DFT results

* InGa3Al2N6 in No. 146, -1.5% biaxial strain in the (0001) plane: PBEsol εzz (z normal to the (0001) plane) 0.847 %
* RuCo2Ni2Si10 in R-3m, +1% biaxial strain in the (0001) plane: PBE εzz (z normal to the (0001) plane) -0.651 %
* GaAlB2N4 in No. 156, -4.5% biaxial strain in the (0001) plane: PBEsol εzz (z normal to the (0001) plane) 1.298 %
* Y3LuO6 in No. 146, +1.2% biaxial strain in the (0001) plane: PBE εzz (z normal to the (0001) plane) -1.142 %
* Bi2SbTe3 in No. 164, -2.4% biaxial strain in the (0001) plane: r²SCAN εzz (z normal to the (0001) plane) 6.032 %
* Au3Cu5Sb8 in P-3m1, +1% biaxial strain in the (0001) plane: r²SCAN εzz (z normal to the (0001) plane) -0.929 %
* L11 NiCu in R-3m, +2% biaxial strain in the (0001) plane: PBEsol εzz (z normal to the (0001) plane) -1.288 %
* AgNiAsCl in No. 160, -1.5% biaxial strain in the (0001) plane: PBEsol εzz (z normal to the (0001) plane) 1.092 %
* Ti6SeS5 in No. 187, -0.75% biaxial strain in the (0001) plane: PBEsol εzz (z normal to the (0001) plane) 0.494 %
* CdSiAs2 in No. 160, +1.2% biaxial strain in the (0001) plane: PBEsol εzz (z normal to the (0001) plane) -0.885 %
* Sc2InN3 in No. 164, -2.4% biaxial strain in the (0001) plane: PBE εzz (z normal to the (0001) plane) 1.201 %
* Ti5TaAl2C4 in P3m1, +1.2% biaxial strain in the (0001) plane: r²SCAN εzz (z normal to the (0001) plane) -0.614 %
* Fe2PdMn in No. 156, -1% biaxial strain in the (0001) plane: PBEsol (remark: not the ground state; doubtful) εzz (z normal to the (0001) plane) 0.521 %
* ThCo3 in No. 166, +0.5% biaxial strain in the (0001) plane: PBEsol εzz (z normal to the (0001) plane) -0.444 %
* AlTiGeN in No. 187, -3% biaxial strain in the (0001) plane: rev-vdW-DF2 εzz (z normal to the (0001) plane) 0.975 %
* Mg3SbBi in No. 156, +0.8% biaxial strain in the (0001) plane: PBEsol εzz (z normal to the (0001) plane) -0.490 %
* NiIn2SnO6 in No. 187, +3.6% biaxial strain in the (0001) plane: PBEsol εzz (z normal to the (0001) plane) -3.241 %
* HfSSe in No. 156, +0.5% biaxial strain in the (0001) plane: PBE+D3(BJ) εzz (z normal to the (0001) plane) -0.202 %
* PtNi3Si4 in No. 146, -3% biaxial strain in the (0001) plane: PBEsol εzz (z normal to the (0001) plane) 4.130 %
* Ti5CN4 in No. 166, +2% biaxial strain in the (0001) plane: PBEsol εzz (z normal to the (0001) plane) -1.292 %
* ZnS in No. 156, -2.4% biaxial strain in the (0001) plane: PBE εzz (z normal to the (0001) plane) 1.465 %
* Al2PAs in P3m1, +3.6% biaxial strain in the (0001) plane: PBE εzz (z normal to the (0001) plane) -1.537 %
* ZrSnSe4 in No. 164, +1% biaxial strain in the (0001) plane: r²SCAN+D3(BJ) εzz (z normal to the (0001) plane) -0.610 %
* Sc2InAlO6 in No. 146, +2% biaxial strain in the (0001) plane: PBE εzz (z normal to the (0001) plane) -1.592 %
* SnSi7C8 in P3m1, +1.2% biaxial strain in the (0001) plane: r²SCAN εzz (z normal to the (0001) plane) -0.241 %
* CaCdZnS3 in No. 156, +2% biaxial strain in the (0001) plane: PBE εzz (z normal to the (0001) plane) -1.509 %
* GaAlN2 in P3m1, +2% biaxial strain in the (0001) plane: PBEsol εzz (z normal to the (0001) plane) -1.044 %
* GaAlO3 in R3m, -2% biaxial strain in the (0001) plane: PBEsol εzz (z normal to the (0001) plane) 1.169 %
* In2GaAs2Sb in No. 164, -2.4% biaxial strain in the (0001) plane: PBE εzz (z normal to the (0001) plane) 2.992 %
* wurtzite Si0.5Ge0.5 in No. 186, +4.5% biaxial strain in the (0001) plane: r²SCAN (remark: doubtful) εzz (z normal to the (0001) plane) -1.050 %
* SiSe2 in No. 152, -0.5% biaxial strain in the (0001) plane: PBEsol εzz (z normal to the (0001) plane) 0.098 %
* MgBi2TiO6 in R-3, +1.5% biaxial strain in the (0001) plane: PBEsol εzz (z normal to the (0001) plane) -0.688 %